First-principles data

B<sub>2</sub>Ta<sub>3</sub> [No. 127] | r2SCAN+rVV10 | plasma frequency anisotropy ω<sub>p</sub>,mid/ω<sub>p</sub>,max along the principal axes: 0.78 | solar absorption efficiency of a flat surface: 44 % | T<sub>vis</sub> (daylight, 10 nm thick film): 21 % | plasmonic quality factor −ε<sub>1</sub>/ε<sub>2</sub> at 1550 nm: 0.23 | optical reflectance for 1550 nm light: 67 % | ΔR between polarizations at 1550 nm: 17 points
Mn2Pt5Zn [Pbam] | DFT-r2SCAN | plasma frequency anisotropy ω<sub>p</sub>,mid/ω<sub>p</sub>,max along the principal axes: 0.90 | solar absorption efficiency of a flat surface: 38 % | T<sub>vis</sub> (daylight, 10 nm thick film): 15 % | plasmonic quality factor −ε<sub>1</sub>/ε<sub>2</sub> at 633 nm: 0.00 | optical reflectance for 633 nm light: 59 % | ΔR between polarizations at 633 nm: 2 points
CuSb<sub>2</sub>Y [No. 129] | DFT-r2SCAN | plasma frequency anisotropy ω<sub>p</sub>,mid/ω<sub>p</sub>,max along the principal axes: 1 | solar absorption efficiency of a flat surface: 45 % | T<sub>vis</sub> (daylight, 10 nm thick film): 26 % | plasmonic quality factor −ε<sub>1</sub>/ε<sub>2</sub> at 633 nm: 0.00 | optical reflectance for 633 nm light: 50 % | ΔR between polarizations at 633 nm: 4 points
SrIrIn4 [Pmma] | DFT-r2SCAN | plasma frequency anisotropy ω<sub>p</sub>,mid/ω<sub>p</sub>,max along the principal axes: 0.73 | solar absorption efficiency of a flat surface: 43 % | T<sub>vis</sub> (daylight, 10 nm thick film): 15 % | plasmonic quality factor −ε<sub>1</sub>/ε<sub>2</sub> at 633 nm: 0.00 | optical reflectance for 633 nm light: 61 % | ΔR between polarizations at 633 nm: 8 points
Cu<sub>2</sub>Ge<sub>2</sub>Sm [No. 139] | DFT-r2SCAN | plasma frequency anisotropy ω<sub>p</sub>,mid/ω<sub>p</sub>,max along the principal axes: 0.98 | solar absorption efficiency of a flat surface: 45 % | T<sub>vis</sub> (daylight, 10 nm thick film): 30 % | plasmonic quality factor −ε<sub>1</sub>/ε<sub>2</sub> at 633 nm: 0.06 | optical reflectance for 633 nm light: 52 % | ΔR between polarizations at 633 nm: 11 points
Sc4CoGe8 [Pmm2] | DFT-r2SCAN | plasma frequency anisotropy ω<sub>p</sub>,mid/ω<sub>p</sub>,max along the principal axes: 0.88 | solar absorption efficiency of a flat surface: 41 % | T<sub>vis</sub> (daylight, 10 nm thick film): 23 % | plasmonic quality factor −ε<sub>1</sub>/ε<sub>2</sub> at 633 nm: 0.00 | optical reflectance for 633 nm light: 52 % | ΔR between polarizations at 633 nm: 2 points
HoMnGe [Pnma] | DFT-r2SCAN | plasma frequency anisotropy ω<sub>p</sub>,mid/ω<sub>p</sub>,max along the principal axes: 0.92 | solar absorption efficiency of a flat surface: 52 % | T<sub>vis</sub> (daylight, 10 nm thick film): 29 % | plasmonic quality factor −ε<sub>1</sub>/ε<sub>2</sub> at 633 nm: 0.00 | optical reflectance for 633 nm light: 43 % | ΔR between polarizations at 633 nm: 6 points
CaTaB4 [Pbam] | DFT-r2SCAN | plasma frequency anisotropy ω<sub>p</sub>,mid/ω<sub>p</sub>,max along the principal axes: 0.82 | solar absorption efficiency of a flat surface: 56 % | T<sub>vis</sub> (daylight, 10 nm thick film): 33 % | plasmonic quality factor −ε<sub>1</sub>/ε<sub>2</sub> at 633 nm: 0.00 | optical reflectance for 633 nm light: 39 % | ΔR between polarizations at 633 nm: 11 points
Sb<sub>2</sub>Sc<sub>3</sub>Se [No. 71] | DFT-r2SCAN | plasma frequency anisotropy ω<sub>p</sub>,mid/ω<sub>p</sub>,max along the principal axes: 0.98 | solar absorption efficiency of a flat surface: 59 % | T<sub>vis</sub> (daylight, 10 nm thick film): 35 % | plasmonic quality factor −ε<sub>1</sub>/ε<sub>2</sub> at 633 nm: 0.00 | optical reflectance for 633 nm light: 38 % | ΔR between polarizations at 633 nm: 1 points
CaSb<sub>2</sub> [No. 12] | r2SCAN+rVV10 | plasma frequency anisotropy ω<sub>p</sub>,mid/ω<sub>p</sub>,max along the principal axes: 0.72 | solar absorption efficiency of a flat surface: 47 % | T<sub>vis</sub> (daylight, 200 nm thick film): 0.00 % | plasmonic quality factor −ε<sub>1</sub>/ε<sub>2</sub> at 555 nm: 0.20 | optical reflectance for 555 nm light: 50 % | ΔR between polarizations at 555 nm: 48 points
CaCu9Cd2 [P4/mbm] | DFT-r2SCAN | plasma frequency anisotropy ω<sub>p</sub>,mid/ω<sub>p</sub>,max along the principal axes: 1 | solar absorption efficiency of a flat surface: 22 % | T<sub>vis</sub> (daylight, 10 nm thick film): 37 % | plasmonic quality factor −ε<sub>1</sub>/ε<sub>2</sub> at 633 nm: 1.61 | optical reflectance for 633 nm light: 77 % | ΔR between polarizations at 633 nm: 2 points
Bi<sub>2</sub>Ni<sub>2</sub>Pr [No. 129] | DFT-r2SCAN | plasma frequency anisotropy ω<sub>p</sub>,mid/ω<sub>p</sub>,max along the principal axes: 1 | solar absorption efficiency of a flat surface: 44 % | T<sub>vis</sub> (daylight, 200 nm thick film): 0.00 % | plasmonic quality factor −ε<sub>1</sub>/ε<sub>2</sub> at 555 nm: 0.10 | optical reflectance for 555 nm light: 52 % | ΔR between polarizations at 555 nm: 3 points